cuprite Cu2O, H_i, total magnetic moment 1 μB for q = 0 and 0 μB for q = -1, metastable configuration at q = 0 by DFT-r2SCAN (remark: one vibration describes it poorly; the carrier changes its orbital on the way; such barriers missed their lab check, and real ones can be far lower) => activation barrier for capture of an electron at charge 0, Marcus model 0.28 eV
GaP, H_i, total magnetic moment 1 μB for q = 0 and 0 μB for q = -1, metastable configuration at q = 0 by DD-r2SCAN (remark: one charge is never the lowest (negative U); other motions may carry the capture; such barriers missed their lab check, and real ones can be far lower) => activation barrier for capture of an electron at charge 0, Marcus model 0.60 eV
m-ZrO2, Ga_Zr, total magnetic moment 1 μB for q = 0 and 0 μB for q = -1 by HISS (remark: the same atoms are lower as another defect; the carrier changes its orbital on the way; the host also self-traps holes; such barriers missed their lab check, and real ones can be far lower) => activation barrier for capture of a hole at charge -1, Marcus model 0.00 eV
cubic diamond (C), Sn_C-V_C, total magnetic moment 1 μB for q = +1 and 2 μB for q = 0 by DD-r2SCAN (remark: such barriers missed their lab check, and real ones can be far lower) => activation barrier for capture of a hole at charge 0, Marcus model 2.28 eV
alpha-Al2O3 (space group R-3c), Na_Al, total magnetic moment 1 μB for q = -1 and 0 μB for q = -2 by DFT-HSE06 (remark: the carrier changes its orbital on the way; such barriers missed their lab check, and real ones can be far lower) => activation barrier for capture of a hole at charge -2, Marcus model 0.01 eV
InGaZnO4 (space group P2/m), Sn_In-W_In, ordered cation sublattice, on the In site of 6 O neighbours (2.19 Å mean bond length) and the In site of 6 O neighbours (2.19 Å mean bond length), net spin 1 μB at +3, 2 μB at +2, in a metastable state at +3 by DD-r2SCAN (remark: the pair isn't bound at some charges; such barriers missed their lab check, and real ones can be far lower) => activation barrier for capture of an electron at charge +3, Marcus model 0.03 eV, activation barrier for capture of a hole at charge +2, Marcus model 0.59 eV
HfZrO4 (space group Pc), N_O, O position, neighbour shell 2 Hf + 2 Zr averaging 2.19 Å, spin moment 1 μB at q = +6, 0 μB at q = +5 by DFT-HSE06 (remark: it has rearranged away from the named sites; one charge is never the lowest (negative U); an unsure charge correction; the carrier changes its orbital on the way; a lower structure may be missing; the host also self-traps holes; from an extrapolated curve; such barriers missed their lab check, and real ones can be far lower) => activation barrier for capture of a hole at charge +5, Marcus model 0.25 eV
hexagonal La2O3 (space group P-3m1), N_O, total magnetic moment 0 μB for q = +1 and 1 μB for q = 0, metastable configuration at q = 0 by DD-r2SCAN (remark: one charge is never the lowest (negative U); such barriers missed their lab check, and real ones can be far lower) => activation barrier for capture of an electron at charge +1, Marcus model 0.00 eV
4H-SiC (space group P6_3mc), N_C-O_C, both defect sites at hexagonal (h) C positions, net magnetization 1 μB in charge state +2 and 0 μB in charge state +1, with charge state +1 in a metastable structure by DFT-r2SCAN (remark: the pair isn't bound at some charges; other motions may carry the capture; such barriers missed their lab check, and real ones can be far lower) => activation barrier for capture of an electron at charge +2, Marcus model 0.03 eV
monoclinic Ga2O3, Se_O, O site with 4 Ga ligands, mean bond length 2.01 Å, net spin moment 1 μB when the charge is +5 and 0 μB when it is +4 by HISS (remark: it has rearranged away from the named sites; one charge is never the lowest (negative U); an unsure charge correction; such barriers missed their lab check, and real ones can be far lower) => activation barrier for capture of an electron at charge +5, Marcus model 1.43 eV
beta-Si3N4 (space group P63/m), O on N's site next to a vacancy of N, on the N site with 3 Si neighbours at a mean 1.73 Å and the N site with 3 Si neighbours at a mean 1.74 Å, net spin 0 μB at charge +2 and 1 μB at charge +1, in a metastable form at charge +1 by DD-r2SCAN (remark: one charge is never the lowest (negative U); the pair isn't bound at some charges; such barriers missed their lab check, and real ones can be far lower) => activation barrier for capture of an electron at charge +2, Marcus model 1.45 eV, classical hole capture barrier at charge +1 from the configuration coordinate diagram 2.23 eV, activation barrier for capture of a hole at charge +1, Marcus model 1.82 eV
anatase TiO2 (space group I4_1/amd), Co_Ti, total magnetic moment 4 μB for q = -1 and 3 μB for q = -2 by DFT-r2SCAN (remark: a real capture probably passes through an excited state; the host also self-traps holes; such barriers missed their lab check, and real ones can be far lower) => activation barrier for capture of a hole at charge -2, Marcus model 0.55 eV
zinc-blende SiGe, B_Si-V_Si, ordered alloy, total magnetic moment 0 μB for q = +1 and 1 μB for q = 0 by DD-r2SCAN (remark: the same atoms are lower as another defect; the carrier changes its orbital on the way; such barriers missed their lab check, and real ones can be far lower) => activation barrier for capture of an electron at charge +1, Marcus model 2.22 eV, classical hole capture barrier at charge 0 from the configuration coordinate diagram 0.00 eV, activation barrier for capture of a hole at charge 0, Marcus model 0.00 eV
tetragonal SrTiO3 (space group I4/mcm), Rh_Ti, total magnetic moment 2 μB for q = +1 and 1 μB for q = 0 by DD-r2SCAN (remark: depends on the cell's size; may include a distortion of the host itself; such barriers missed their lab check, and real ones can be far lower) => activation barrier for capture of an electron at charge +1, Marcus model 0.86 eV, activation barrier for capture of a hole at charge 0, Marcus model 0.03 eV
ZnO, C_O, total magnetic moment 1 μB for q = +3 and 0 μB for q = +2, metastable configuration at q = +3 by DFT-HSE06 (remark: one charge is never the lowest (negative U); such barriers missed their lab check, and real ones can be far lower) => activation barrier for capture of an electron at charge +3, Marcus model 0.09 eV, classical hole capture barrier at charge +2 from the configuration coordinate diagram 0.00 eV, activation barrier for capture of a hole at charge +2, Marcus model 0.00 eV
diamond cubic Si (space group Fd-3m), Au on Si's site next to Sb on Si's site, net spin 2 μB at charge 0 and 1 μB at charge -1 by DFT-r2SCAN (remark: the spin is unsure; from an extrapolated curve; such barriers missed their lab check, and real ones can be far lower) => activation barrier for capture of a hole at charge -1, Marcus model 0.38 eV
GaN, Li_Ga-S_N, total magnetic moment 1 μB for q = 0 and 0 μB for q = -1 by DFT-r2SCAN (remark: from an extrapolated curve; such barriers missed their lab check, and real ones can be far lower) => activation barrier for capture of an electron at charge 0, Marcus model 1.72 eV, classical hole capture barrier at charge -1 from the configuration coordinate diagram 0.00 eV, activation barrier for capture of a hole at charge -1, Marcus model 0.00 eV
bixbyite In2O3 (space group Ia-3), Ti on In's site next to a vacancy of In, on the In site with 6 O neighbours at a mean 2.18 Å and the In site with 6 O neighbours at a mean 2.19 Å, net spin 1 μB at charge -1 and 0 μB at charge -2, in a metastable form at charge -1 by DFT-HSE06 (remark: one charge is never the lowest (negative U); the carrier changes its orbital on the way; the host also self-traps holes; such barriers missed their lab check, and real ones can be far lower) => activation barrier for capture of a hole at charge -2, Marcus model 0.05 eV
low quartz (SiO2), P_Si-V_Si, total magnetic moment 1 μB for q = 0 and 0 μB for q = -1, metastable configuration at q = 0 by DD-r2SCAN (remark: the carrier changes its orbital on the way; such barriers missed their lab check, and real ones can be far lower) => activation barrier for capture of a hole at charge -1, Marcus model 0.44 eV
zinc-blende ZnS (space group F-43m), V_S, total magnetic moment 0 μB for q = 0 and 1 μB for q = -1 by DFT-r2SCAN (remark: from an extrapolated curve; such barriers missed their lab check, and real ones can be far lower) => activation barrier for capture of an electron at charge 0, Marcus model 0.09 eV, activation barrier for capture of a hole at charge -1, Marcus model 0.98 eV
monoclinic HfO2, Ca_Hf-F_i, total magnetic moment 1 μB for q = -2 and 0 μB for q = -3, metastable configuration at q = -2 by DFT-HSE06 (remark: one charge is never the lowest (negative U); from an extrapolated curve; such barriers missed their lab check, and real ones can be far lower) => activation barrier for capture of an electron at charge -2, Marcus model 0.80 eV
zinc-blende ZnSe (space group F-43m), Se on Zn's site, net spin 1 μB at charge +1 and 0 μB at charge 0 by DD-r2SCAN (remark: other motions may carry the capture; such barriers missed their lab check, and real ones can be far lower) => activation barrier for capture of a hole at charge 0, Marcus model 0.03 eV
rutile GeO2 (space group P4_2/mnm), Ag_Ge, total magnetic moment 0 μB for q = +1 and 1 μB for q = 0, metastable configuration at q = +1 by HISS (remark: such barriers missed their lab check, and real ones can be far lower) => activation barrier for capture of an electron at charge +1, Marcus model 2.12 eV, classical hole capture barrier at charge 0 from the configuration coordinate diagram 0.01 eV, activation barrier for capture of a hole at charge 0, Marcus model 0.00 eV
Ge, Pd_Ge, total magnetic moment 0 μB for q = 0 and 1 μB for q = -1 by DFT-HSE06 (remark: the spin is unsure; other motions may carry the capture; the carrier changes its orbital on the way; such barriers missed their lab check, and real ones can be far lower) => activation barrier for capture of a hole at charge -1, Marcus model 0.20 eV
MgO, Ag_Mg, total magnetic moment 1 μB for q = +2 and 2 μB for q = +1 by DD-r2SCAN (remark: the carrier changes its orbital on the way; such barriers missed their lab check, and real ones can be far lower) => activation barrier for capture of a hole at charge +1, Marcus model 0.02 eV
BN (space group F-43m), Co_B, total magnetic moment 2 μB for q = 0 and 3 μB for q = -1 by DFT-r2SCAN (remark: such barriers missed their lab check, and real ones can be far lower) => activation barrier for capture of a hole at charge -1, Marcus model 1.16 eV
GaAs, Os_Ga, total magnetic moment 0 μB for q = +1 and 1 μB for q = 0 by DD-r2SCAN (remark: such barriers missed their lab check, and real ones can be far lower) => activation barrier for capture of an electron at charge +1, Marcus model 0.33 eV, classical hole capture barrier at charge 0 from the configuration coordinate diagram 0.75 eV, activation barrier for capture of a hole at charge 0, Marcus model 0.62 eV
AlN, Si_Al-V_N, total magnetic moment 0 μB for q = 0 and 1 μB for q = -1 by DD-r2SCAN (remark: a lower electronic state was found; such barriers missed their lab check, and real ones can be far lower) => activation barrier for capture of an electron at charge 0, Marcus model 0.10 eV
cubic Y2O3 (space group Ia-3), Ge on Y's site, on the Y site with 6 O neighbours at a mean 2.28 Å, net spin 1 μB at charge 0 and 0 μB at charge -1 by HISS (remark: one charge is never the lowest (negative U); other motions may carry the capture; one vibration describes it poorly; the host also self-traps holes; such barriers missed their lab check, and real ones can be far lower) => activation barrier for capture of a hole at charge -1, Marcus model 0.62 eV
rhombohedral LaAlO3 (space group R-3c), vacancy of Al, net spin 1 μB at charge 0 and 0 μB at charge -1 by DD-r2SCAN (remark: the same atoms are lower as another defect; one charge is never the lowest (negative U); the carrier changes its orbital on the way; such barriers missed their lab check, and real ones can be far lower) => activation barrier for capture of an electron at charge 0, Marcus model 1.59 eV, activation barrier for capture of a hole at charge -1, Marcus model 0.00 eV